Within HSE06, a defect pair of an oxygen substitutional and a lattice vacancy in cubic diamond (C) (spin state with total moment 0 μB for defect charge +2 and 1 μB for defect charge +1) (remark: may be a broken-symmetry spin state; such values missed their lab check) is found to have a free-to-bound emission linewidth at 0 K (electron capture in charge state +2) of 0.24 eV.
Within HISS, a rhenium-on-aluminum substitution in AlN (spin state with total moment 1 μB for defect charge +1 and 0 μB for defect charge 0) (remark: such values missed their lab check) is found to have a free-to-bound emission linewidth at 0 K (electron capture in charge state +1) of 0.49 eV.
Within r²SCAN, Sn on Zn's site in ZnTe in F-43m (net spin 1 μB at charge +1 and 0 μB at charge 0) (remark: such values missed their lab check) is found to have a free-to-bound emission linewidth at 0 K (electron capture in charge state +1) of 0.14 eV and a 0 K emission peak width (FWHM) for capture of a VBM hole by the 0 charge state of 0.13 eV.
Within r²SCAN, a technetium-on-silicon substitution in β-Si$_{3}$N$_{4}$ in P6$_{3}$/m (total magnetic moment 1 μB for q = -2 and 0 μB for q = -3, metastable configuration at q = -3) (remark: one charge is never the lowest (negative U); a lower electronic state was found; one charge would lose its carrier to a band; such values missed their lab check) is found to have a 0 K emission peak width (FWHM) for capture of a VBM hole by the -3 charge state of 0.49 eV.
An antimony-on-hafnium substitution in ordered Hf$_{0.5}$Zr$_{0.5}$O$_{2}$ in Pc (total magnetic moment 1 μB for q = -2 and 0 μB for q = -3, metastable configuration at q = -2) was studied in HISS (remark: one charge is never the lowest (negative U); the same atoms are lower as another defect; the host also self-traps holes; such values missed their lab check), where its 0 K emission peak width (FWHM) for capture of a VBM hole by the -3 charge state equals 0.43 eV.
A rhenium-on-gallium substitution in beta-Ga$_{2}$O$_{3}$ in C2/m (Ga site, CN = 6 (O), d$_{avg}$ = 2.00 Å, M = 1 μB (q = +3), 2 μB (q = +2)) was studied in r²SCAN (remark: such values missed their lab check), where its free-to-bound emission linewidth at 0 K (electron capture in charge state +3) equals 0.49 eV.
An arsenic-on-oxygen substitution in corundum (Al$_{2}$O$_{3}$) (spin state with total moment 1 μB for defect charge +2 and 0 μB for defect charge +1) was studied in DD-r2SCAN (remark: one charge is never the lowest (negative U); such values missed their lab check), where its free-to-bound emission linewidth at 0 K (electron capture in charge state +2) equals 0.72 eV and its 0 K emission peak width (FWHM) for capture of a VBM hole by the +1 charge state equals 0.66 eV.
Within HISS, a carbon-on-oxygen substitution in monoclinic ZrO$_{2}$ (O site, CN = 3 (Zr), d$_{avg}$ = 2.09 Å, M = 0 μB (q = +6), 1 μB (q = +5)) (remark: it has rearranged away from the named sites; one charge is never the lowest (negative U); an unsure charge correction; the host also self-traps holes; such values missed their lab check) is found to have a 0 K emission peak width (FWHM) for capture of a VBM hole by the +5 charge state of 0.83 eV.
Interstitial iron in m-HfO$_{2}$ (spin state with total moment 3 μB for defect charge +3 and 4 μB for defect charge +2) was studied in DD-r2SCAN (remark: a lower electronic state was found; the host also self-traps holes; such values missed their lab check), where its 0 K emission peak width (FWHM) for capture of a VBM hole by the +2 charge state equals 0.59 eV.
Within DD-r2SCAN, interstitial tungsten in GaAs (spin state with total moment 1 μB for defect charge +1 and 0 μB for defect charge 0) (remark: such values missed their lab check) is found to have a free-to-bound emission linewidth at 0 K (electron capture in charge state +1) of 0.11 eV and a 0 K emission peak width (FWHM) for capture of a VBM hole by the 0 charge state of 0.12 eV.
Ru on Ti's site in rutile TiO2 in P42/mnm (net spin 2 μB at charge 0 and 1 μB at charge -1) was studied in HISS (remark: depends on the cell's size; the host also self-traps holes; such values missed their lab check), where its 0 K emission peak width (FWHM) for capture of a VBM hole by the -1 charge state equals 0.58 eV.
C on O's site in hexagonal La2O3 in P-3m1 (net spin 2 μB at charge +2 and 1 μB at charge +1) was studied in r²SCAN (remark: one charge is never the lowest (negative U); such values missed their lab check), where its free-to-bound emission linewidth at 0 K (electron capture in charge state +2) equals 0.44 eV.
Within HSE06, a defect pair of an aluminum substitutional and interstitial carbon in Si (total magnetic moment 1 μB for q = 0 and 0 μB for q = -1, metastable configuration at q = -1) (remark: such values missed their lab check) is found to have a 0 K emission peak width (FWHM) for capture of a VBM hole by the -1 charge state of 0.13 eV.
A defect pair of a gallium-on-silicon substitution and a germanium vacancy defect in zinc-blende Si$_{0.5}$Ge$_{0.5}$ (chemically ordered alloy, total spin moment of 0 μ_B in the +1 charge state and 1 μ_B in the 0 charge state) was studied in r²SCAN (remark: the same atoms are lower as another defect; one charge would lose its carrier to a band; such values missed their lab check), where its free-to-bound emission linewidth at 0 K (electron capture in charge state +1) equals 0.04 eV.
A defect pair of a scandium-on-silicon substitution and a vanadium-on-silicon substitution in 4H-SiC (Si_k–Si_k site pair, M(q = -1) = 1 μ_B, M(q = -2) = 2 μ_B) was studied in r²SCAN (remark: the pair isn't bound at some charges; such values missed their lab check), where its 0 K emission peak width (FWHM) for capture of a VBM hole by the -2 charge state equals 0.40 eV.
Within DD-r2SCAN, a defect pair of gallium on the zinc site and an indium vacancy defect in monoclinic ZnGaInO$_{4}$ in P2/m (cation-ordered structure, In site coordinated by 6 O, average distance 2.19 Å, total magnetic moment 1 μB for q = +1 and 2 μB for q = 0, metastable configuration for q = +1) (remark: may be a broken-symmetry spin state; one charge is never the lowest (negative U); the same atoms are lower as another defect; such values missed their lab check) is found to have a free-to-bound emission linewidth at 0 K (electron capture in charge state +1) of 0.51 eV.